Computed values

crystal & system & method & remark & result \\
\hline
hydroxylated m-HfO$_2$($\bar{1}$11) with terminal and bridging OH coverages of 2.3 and 2.3 nm⁻² & C atom (bonded to 4 C; one of 2 alike) of intact adsorbed 2,2,6,6-tetramethyl-3,5-heptanedione (enol), 0.57 nm⁻² coverage & r2SCAN ΔSCF on r2SCAN+rVV10 geometries & not checked against measurements; at best metastable, as a reacted form is lower & core-level C 1s binding-energy shift (relative to C bonded to 4 C in gaseous Hthd, a mean over 2 such atoms) -0.01 eV; initial-state part of the C 1s shift (relative to C bonded to 4 C in gaseous Hthd, a mean over 2 such atoms) 0.88 eV; final-state (screening) part of the C 1s shift (relative to C bonded to 4 C in gaseous Hthd, a mean over 2 such atoms) -0.89 eV \\
hydroxylated α-Al$_2$O$_3$(0001) (15.3 bridging OH/nm²) & C atom (in a molecule with no bond to the surface; bonded to 2 H and 2 C; one of 2 alike) of intact adsorbed butanal, 0.73 nm⁻² coverage & HSE06 ΔSCF on r2SCAN+rVV10 geometries & not checked against measurements & core-level C 1s binding-energy shift (relative to C bonded to 2 H and 2 C in gaseous butanal, a mean over 2 such atoms) -1.09 eV \\
α-cristobalite SiO$_2$(101) surface with 4.9 single silanol groups per nm² & C atom (in a molecule with no bond to the surface; bonded to 3 C and Ru; one of 3 alike) of intact adsorbed (2,4-dimethylpentadienyl)(ethylcyclopentadienyl)ruthenium, 0.61 nm⁻² coverage & HSE06 ΔSCF on r2SCAN+rVV10 geometries & not checked against measurements & core-level C 1s binding-energy shift (relative to C bonded to 3 C and Ru in gaseous Ru(EtCp)(dmpd), a mean over 3 such atoms) 0.25 eV \\
ZrO$_2$($\bar{1}$11) (monoclinic, hydroxylated, bridging OH at 4.5 nm⁻²) & C atom (in C7H12NZr; bonded to H, 2 C and Zr; one of 5 alike) of the adsorbed product of the step O-Zr(C5H5)(NMe2)2* → O-ZrH(C5H5)(NMe2)* + MeN=CH2 (earlier: ZrCp(NMe2)3 binds at O-H and loses NMe2 as HNMe2), 0.75 nm⁻² coverage & r2SCAN ΔSCF on r2SCAN+rVV10 geometries & not checked against measurements; the product may have lower forms & core-level C 1s binding-energy shift (relative to C bonded to H, 2 C and Zr in gaseous ZrCp(NMe2)3) -0.58 eV; initial-state part of the C 1s shift (relative to C bonded to H, 2 C and Zr in gaseous ZrCp(NMe2)3) 0.25 eV; final-state (screening) part of the C 1s shift (relative to C bonded to H, 2 C and Zr in gaseous ZrCp(NMe2)3) -0.83 eV \\
SiO$_2$ on the {0001} faces of 4H-SiC (structural model 4) & C atom (bonded to 1 F at 1.39 Å and 3 C at 1.55 to 1.64 Å; bonded to the added F; 1.0 Å into the 4H-SiC from the interface at the Si face (0001) of 4H-SiC) at a regular C-C bond with added 2 F (charge 0; 0.4 Å into the 4H-SiC from the interface at the Si face (0001) of 4H-SiC) in a stack & HSE06 ΔSCF & atoms' shifts narrowly missed their lab check; one small model of the interface; a bond of the stack has broken; the named bond stays whole, and another breaks & core-level C 1s binding-energy shift (relative to the mean line inside the 4H-SiC without the defect) 4.65 eV \\
bare (0001)-oriented β-Si$_3$N$_4$ surface & C atom (in C5H5Mg; bonded to H and 2 C, and to Si of the surface; one of 2 alike) of reacted MgCp2 (split into C5H5Mg (on N and Si) and C5H5 (on Si)), 0.67 nm⁻² coverage & HSE06 ΔSCF on r2SCAN+rVV10 geometries & not checked against measurements; the surface is metastable, as it has a lower form; other products may be lower & core-level C 1s binding-energy shift (relative to C bonded to H, 2 C and Mg in gaseous MgCp2) 0.18 eV \\
hydroxylated (001) face of anatase-phase TiO$_2$ bearing 4.7 terminal OH groups per square nanometer & C atom (bonded to 2 H, C and P) of intact adsorbed BuPO3H2, 0.78 nm⁻² coverage & r2SCAN ΔSCF on r2SCAN+rVV10 geometries & not checked against measurements; the real surface's full reconstruction is left out & core-level C 1s binding-energy shift (relative to C bonded to 2 H, C and P in gaseous BuPO3H2) -0.17 eV; initial-state part of the C 1s shift (relative to C bonded to 2 H, C and P in gaseous BuPO3H2) 0.81 eV; final-state (screening) part of the C 1s shift (relative to C bonded to 2 H, C and P in gaseous BuPO3H2) -0.98 eV \\